Computed values

tetragonal Y<sub>4</sub>As<sub>2</sub>O in I4/mmm, (001) face / r2SCAN+rVV10 / WF 3.27 eV
Fe2GeO5 in P-1 / DFT (r2SCAN) / bulk modulus B 141 GPa
Zn32O15Se16S in I-4, (103) surface / DFT (r2SCAN) / surface energy 0.63 J/m2
monoclinic SbB<sub>15</sub>Se<sub>16</sub> in Cm / r2SCAN+D4 / calculated band-gap energy 0.87 eV
tetragonal ordered Ga<sub>0.5</sub>Al<sub>0.5</sub>Sb in P-4m2, P<sub>i</sub> / r2SCAN+rVV10, against HSE06's band edges / E<sub>C</sub> − E<sub>D</sub> 0.97 eV
wolframite InTaO<sub>4</sub>, (010) face / the study of adsorption in HSE06+D4 (starting from r2SCAN's structures) / HSE06-D4 adsorption energy of OH 2.10 eV
monoclinic Hf<sub>2</sub>Se<sub>3</sub> in Cc, (010) face / DFT (r2SCAN) / WF 4.30 eV
rhombohedral ZnGa<sub>4</sub>P<sub>4</sub>S in R3m / DFT (r2SCAN) / density 4.12 g cm⁻³ / energy relative to competing phases 15 meV/atom / E<sub>coh</sub> 3.53 eV per atom